Compound  Space group  Case  Functional  Result
WMoSSe3  Pm, No. 6  atomically thin sheet, 2-layer-thick film  HSE06@PBE  calculated E_gap 1.60 eV
Hf3ZrC2Te2  P3m1, No. 156  -  SCAN  average DOS within approximately ±0.4 eV of the Fermi level 0.229 states/eV per atom